Computed values

Cr9Si2O15(CH3)2(BO3) (P-3, trigonal) | r²SCAN+U+rVV10 | E_f: -2.0 eV/atom
Mg4Te3Se (I-42m) | r²SCAN+rVV10 | E_f: -1.1 eV/atom
Pt2MnAl (P4/mmm) | DFT-r2SCAN | E_f: -0.9 eV/atom
Rb7CaSbTe3 (Immm) | r²SCAN+rVV10 | E_f: -1.1 eV/atom
C3 N2 Os1 Re10 (P-6m2, hexagonal) | DFT-r2SCAN | E_f: -0.1 eV/atom
In1 N4 Nb1 Zn2 (Pmn21, orthorhombic) | r²SCAN+rVV10 | E_f: -0.5 eV/atom
Cs2 Mn1 Se2 (Pccm, orthorhombic) | r²SCAN+rVV10 | E_f: -1.3 eV/atom
Mo4 Si7 (P-4c2, tetragonal) | DFT-r2SCAN | E_f: -0.3 eV/atom
full-Heusler Co2VSn | DFT-r2SCAN | E_f: -0.1 eV/atom
Pb2MgZn7Sn2O8 (P1) | r²SCAN+rVV10 | E_f: -1.4 eV/atom
Cs1 Hf8 N10 (R3m, rhombohedral) | r²SCAN+rVV10 | E_f: -1.8 eV/atom
As3 Ga3 Hg1 Mg1 Se2 (Cm, monoclinic) | r²SCAN+rVV10 | E_f: -0.6 eV/atom
Mn1 O24 W7 (P-1, triclinic) | r²SCAN+U | E_f: -2.0 eV/atom
Ag1 O13 Ta3 V2 (R-3c, rhombohedral) | DFT-PBEsol | E_f: -2.4 eV/atom
Cs2 Pd1 Sn4 (Ccce, orthorhombic) | r²SCAN+rVV10 | E_f: -0.2 eV/atom
Br1 La2 N1 O1 (I-4m2, tetragonal) | DFT-HSE06 | E_f: -2.5 eV/atom
Fe3Pt (P4/mbm) | DFT-r2SCAN | E_f: -0.2 eV/atom
Ni1 Pt1 Ta1 (I4mm, tetragonal) | DFT-r2SCAN | E_f: -0.6 eV/atom
Cu1 Sb1 (P63/mmc, hexagonal) | DFT-PBEsol | E_f: 0.0 eV/atom
Ir5 Nb3 (Fmm2, orthorhombic) | DFT-r2SCAN | E_f: -0.6 eV/atom
CsZnScSe2S (Cmcm) | DFT-r2SCAN | E_f: -1.6 eV/atom
Pd13 Te3 (Fd-3m, cubic) | DFT-r2SCAN | E_f: -0.2 eV/atom
Al8 Ni7 Sr1 (R3m, rhombohedral) | DFT-r2SCAN | E_f: -0.6 eV/atom
Al2 Ca2 Cd15 O32 Si6 (P-1, triclinic) | DFT-r2SCAN | E_f: -2.2 eV/atom
Mg2W3O8 (P63mc) | DFT-r2SCAN | E_f: -2.4 eV/atom
N3 Ta1 Ti2 (P-3m1, trigonal) | DFT-r2SCAN | E_f: -1.6 eV/atom
Ti3NbC4 (Cmmm) | DFT-r2SCAN | E_f: -0.9 eV/atom
Ca3 Li1 Mg3 S7 Se1 Y1 (Cm, monoclinic) | DFT-r2SCAN | E_f: -2.0 eV/atom
cubic perovskite SrZrO3 | DFT-r2SCAN | E_f: -3.6 eV/atom [experiment: SrZrO3 (Pnma): formation enthalpy = -1767.3 kJ/mol (298 K)]
Au1 Cu3 N8 P4 (P-4, tetragonal) | DFT-r2SCAN | E_f: -0.1 eV/atom
K1 Te4 (P21/c, monoclinic) | DFT-r2SCAN | E_f: -0.4 eV/atom
H6 Ra2 Ru1 (Fm-3m, cubic) | r²SCAN+rVV10 | E_f: -0.6 eV/atom